{"compound": "nickel titanate", "space_group": "R-3", "system": "ordered R-3 structure with 62% unlike-atom pairs", "method": "PBEsol", "remark": "not the ground state", "volume [Å³/atom]": 9.9}
{"compound": "SSeSnZn", "space_group": "R3m", "method": "PET-MAD-S 1.6 (machine-learned potential)", "remark": "doubtful: the cell is unstable against strain in DFT", "elastic constant C11 [GPa]": 65.37, "elastic constant C12 [GPa]": 34.71, "elastic constant C13 [GPa]": 26.20, "elastic constant C33 [GPa]": 53.89, "elastic constant C44 [GPa]": -23.55}
{"compound": "CoNi4", "space_group": "I4/mmm", "system": "in the unit cell of RhNi4", "method": "LDA", "density of states within about 0.2 eV of the Fermi level [states/eV per atom]": 1.469, "spin polarisation near the Fermi level [%]": -77.23, "largest spin moment on one atom [μB]": 1.696, "orbital moment of the most magnetic element [μB]": 0.088}
{"compound": "CaLiP", "space_group": "P63/mmc", "method": "PBEsol", "elastic constant C13 [GPa]": 26.29, "elastic constant C33 [GPa]": 78.27, "elastic constant C44 [GPa]": 46.38, "Poisson's ratio (Hill average)": 0.174, "longitudinal speed of sound in a polycrystal [km/s]": 6.979, "transverse speed of sound in a polycrystal [km/s]": 4.385}
{"compound": "Pt2B", "space_group": "Pnnm", "system": "at 4 GPa", "method": "r²SCAN", "lattice constant b [Å]": 5.601, "lattice constant c [Å]": 3.269, "density [g/cm³]": 17.18, "mean distance to the nearest neighbour [Å]": 2.149}
{"compound": "monoclinic tungsten trioxide", "space_group": "P21/c", "system": "[010]–[001] shear strain: +1.5%", "method": "HSE06", "remark": "doubtful: the cells may differ in a second way, such as a distortion that only some of them made, so their differences needn't come from the stated change", "shear stress [GPa]": 0.985}
{"compound": "Fe3Mn2Pd2", "space_group": "I4mm", "method": "PBEsol", "remark": "doubtful", "density of states within about 0.2 eV of the Fermi level [states/eV per atom]": 1.049, "spin polarisation near the Fermi level [%]": 35.42}
{"compound": "Ni2Pd2SbAs", "space_group": "P4mm", "method": "HSE06", "computed band gap [eV]": 0.00}
{"compound": "La3Cd2Sn2", "space_group": "Immm", "method": "PBEsol", "volume [Å³/atom]": 29.6}
{"compound": "AuBiTe", "space_group": "C2/c", "method": "HSE06", "computed smallest direct gap [eV]": 0.827}
{"compound": "AlBa6SbSn", "space_group": "P-6", "method": "PBEsol", "formation energy [eV/atom]": -0.55}
{"compound": "Ag5SbO4S", "space_group": "P4/nmm", "method": "HSE06", "computed band gap [eV]": 0.95}